First-principles data

Mn9Pd10Pb (P4/mmm), pair: Mn Pb; a learned potential, in random cells that it relaxed and DFT didn't; E_ord (MLIP) 5 meV atom⁻¹